DFT results

With DFT-r2SCAN, we obtain for TaAl3 (I4/mmm) (D022 structure, in tension along [001], other stresses relaxed) (remark: past the first instability in r2SCAN) a Ta-Al bond length (most elongated bond of this type) under a tensile strain of 17.5% of 3.129 Å, a Ta-Al bond length (most elongated bond of this type) under a tensile strain of 20% of 3.171 Å, a Ta-Al bond length (most elongated bond of this type) under a tensile strain of 22.5% of 3.212 Å, a Ta-Al bond length (most elongated bond of this type) under a tensile strain of 25% of 3.254 Å, a Ta-Al bond length (most elongated bond of this type) under a tensile strain of 27.5% of 3.297 Å and a Ta-Al bond length (most elongated bond of this type) under a tensile strain of 30% of 3.339 Å.